Computed values

Q: What does HSEsol give for the sodium scandium selenide NaScSe2 (space group P3m1) (keeping the CuScSe2 lattice) (remark: doubtful)?
A: The mean electron mass is 0.91 electron masses.

Task: estimate the DFT-LDA result for SiP2O7 (space group P63/m).
Answer: mean electron mass 0.54 electron masses

Task: estimate the DFT-LDA result for C3H12GaN (space group R3m) (pressurized to 8 GPa) (remark: doubtful).
Answer: mean electron mass 1.48 electron masses

Q: What does DFT-LDA give for PbSiO3 (space group Pm-3m)?
A: The mean electron mass is 0.30 electron masses.

Q: What does rVV10 give for C2H7N3O2 (space group P-1) (+1.2% isotropic strain within the (010) plane)?
A: The mean electron mass is 3.36 electron masses.

Task: estimate the WC result for the thallium indium iodide TlIn4I5 (space group R-3m) (remark: doubtful).
Answer: mean electron mass 0.24 electron masses

Q: What does r2SCAN meta-GGA give for the magnesium mercury zinc telluride MgHg2Zn2Te5 (space group C222)?
A: The mean electron mass is 0.08 electron masses.

Q: What does DFT (PBEsol) give for the sodium gallium chloride Na4GaCl5 (space group C2/m) (+2% isotropic strain within the (001) plane)?
A: The mean electron mass is 0.85 electron masses.

Task: estimate the HSE06 hybrid DFT result for Cs2ZnSnTeSe3 (space group Cm).
Answer: mean electron mass 0.56 electron masses

Q: What does r2SCAN meta-GGA give for MgZn3S3Te (space group P3m1) (+6.75% shear strain between [0001] and [1-100])?
A: The mean electron mass is 0.21 electron masses.

Task: estimate the GFN1-xTB (tight binding) result for W3SSe5 (space group Cm) (remark: doubtful: it relaxed to a cell whose proportions differ from the given one's by over 8%).
Answer: mean electron mass 0.61 electron masses

Task: estimate the DFT (PBEsol) result for LaMnSbO6 (space group P312) (pressurized to 9 GPa).
Answer: mean electron mass 1.14 electron masses

Q: What does DFT (PBEsol) give for Li3PSe4 (space group I-42m)?
A: The mean electron mass is 1.03 electron masses.

Task: estimate the mBJ result for Zn5In2S8 (space group I-4m2).
Answer: mean electron mass 0.28 electron masses

Task: estimate the EV93 result for intermetallic LiNbRhTl (space group F-43m).
Answer: mean electron mass 0.36 electron masses

Task: estimate the r2SCAN meta-GGA result for the sodium silver aluminum bromide NaAg2AlBr6 (space group Fm-3m).
Answer: mean electron mass 0.33 electron masses

Task: estimate the rev-vdW-DF2 result for ScGa2BN4 (space group R3m).
Answer: mean electron mass 0.26 electron masses

Q: What does DFT (PBEsol) give for KYHfTiO6 (space group F-43m)?
A: The mean electron mass is 0.50 electron masses.

Experiment gives SiO2 (amorphous) an electron mass of 0.5 m_e (film, tunnelling effective mass, thermally grown thin oxide, Fowler-Nordheim tunnelling).
Task: estimate the DFT (PBEsol) result for moganite (SiO2) (under uniaxial strain of -1.5% in the [100] direction).
Answer: mean electron mass 0.50 electron masses

Q: What does HSE06+D3 give for C10H6Ga2F4N4 (space group C2/m)?
A: The mean electron mass is 2.90 electron masses.

Task: estimate the LDA (VWN) result for Sb2O3 (space group P21/m) (pressurized to 4 GPa).
Answer: mean electron mass 0.64 electron masses

Q: What does DFT (PBEsol) give for an atomically thin sheet of hafnium zirconium selenide Hf4ZrSe10 (under an in-plane biaxial strain of +3%) (remark: doubtful)?
A: The mean electron mass is 0.38 electron masses.

In the lab, Nb2O5 (α) shows an electron mass of 4 m_e (oxygen-deficient, n-type, Seebeck effect).
Q: What does r²SCAN+rVV10 give for R-Nb2O5 (-1.5% isotropic strain within the (100) plane)?
A: The mean electron mass is 0.57 electron masses.

Task: estimate the r2SCAN meta-GGA result for GeSi5 (space group P-3m1) (under uniaxial strain of +1% in the [0001] direction).
Answer: mean electron mass 0.27 electron masses

Q: What does MS2 give for BaSrTi2O6 (space group P4mm)?
A: The mean electron mass is 0.61 electron masses.

Q: What does HSE06+D3(BJ) give for C2H18CdN2O12S2 (space group P-1)?
A: The mean electron mass is 0.81 electron masses.

Task: estimate the SCAN result for the vanadium molybdenum oxide V2MoO8 (space group Cmm2).
Answer: mean electron mass 0.93 electron masses

Task: estimate the r²SCAN+D3(BJ) result for C4H9Cl2F3O3PTeSb (space group P21/c).
Answer: mean electron mass 1.34 electron masses

Q: What does SCC-DFTB+LJ (tight binding) give for C4H10 (space group P21/c) (remark: doubtful)?
A: The mean electron mass is 1.21 electron masses.

Task: estimate the r²SCAN+D4 result for C16H6Cl2N4 (space group P21/c) (pressurized to 1.5 GPa).
Answer: mean electron mass 2.02 electron masses

Q: What does LAK give for the zirconium titanium sulfide Zr3TiS8 (space group P-43m) (remark: doubtful)?
A: The mean electron mass is 1.03 electron masses.

Q: What does GLLB-SC give for the indium aluminum nitride InAl5N6 (space group P3m1) (-2% isotropic strain within the (0001) plane) (remark: doubtful: the differences between the cells may be largely numerical noise or rounding)?
A: The mean electron mass is 0.50 electron masses.